| Formula | Symmetry | System | Method | Remark | E_f [eV/atom] |
|---|---|---|---|---|---|
| Cs4SeSO6 | #156 | - | r2SCAN+D3(BJ) | doubtful: it includes the strain energy of another functional's geometry | -1.79 |
| LaAuO | P4/nmm | - | r²SCAN | - | -2.41 |
| Cu2In2Sb | #12 | - | BEEF-vdW | doubtful: it includes the strain energy of another functional's geometry | 0.14 |
| IrRhAu4Zn10 | #65 | - | LDA | doubtful: it includes the strain energy of another functional's geometry | -0.25 |
| Sb6Se6Te2S | #8 | - | LDA | doubtful: it includes the strain energy of another functional's geometry | -0.24 |
| Ga3Al2N3SbAs | Cm | - | PBEsol | - | -0.34 |
| Ba2Zn2SeS3 | #6 | - | HSE06 | - | -1.51 |
| Ga4AlP4As | #119 | - | HSE06 | - | -0.54 |
| NbOBr2 | #5 | - | r2SCAN+D3(BJ) | - | -1.90 |
| RbMgRhCl6 | P312 | - | PBEsol | - | -1.43 |
| CaAgBi | #62 | - | TM | doubtful: it includes the strain energy of another functional's geometry | -0.54 |
| ZrP2O6F2 | P-3m1 | sheet, 1 layer | r2SCAN+D3(BJ) | - | -2.98 |
| Ba2MgF6 | #164 | - | r²SCAN | - | -4.07 |
| Ba4Bi2S | #139 | - | r²SCAN | - | -1.45 |
| Mn3Fe4 | #139 | - | PET-OMat-S (machine-learned potential) | - | 0.05 |
| Nb4Mn4Ni4Al3Ga | #215 | - | PET-OMat-S (machine-learned potential) | - | -0.26 |